According to B2GP-PLYP-D3(BJ)//ωB97X-D3(BJ), gaseous cod (name: 1,5-cyclooctadiene) has a vertical ionization energy of 9.01 eV and an adiabatic ionization energy of 8.52 eV.
According to scalar-relativistic r2SCAN, an isolated pair of neutral Ti and W atoms (lowest electronic state found, relative to the separate atoms) (remark: not checked against measurements) has an interaction energy (0.3 Å apart) of 9128.8 eV, an interaction energy (0.35 Å apart) of 6088.3 eV, an interaction energy (0.4 Å apart) of 4156.1 eV, an interaction energy (0.45 Å apart) of 2897.4 eV, an interaction energy (0.5 Å apart) of 2071.9 eV and an interaction energy (0.6 Å apart) of 1129.2 eV.
According to rev-vdW-DF2 on r2SCAN+rVV10 geometries, an isolated Ne atom on suspended pristine monolayer h-BN (remark: r2SCAN+rVV10 missed its lab check on the few such cases measured) has an adsorption energy (in its physisorption well, negative if bound) of -0.036 eV.
At the DFT-HSE06 level, a defect pair of a missing aluminum atom and beryllium replacing aluminum (v_Al–Be_Al) in wurtzite aluminum nitride [P63mc, #186] (total spin moment of 2 μB in the +2 charge state and 1 μB in the +1 charge state) (remark: the same atoms are lower as another defect) shows a transition level above valence band (+2/+1) of 0.84 eV and a transition level below conduction band (+2/+1) of 4.75 eV.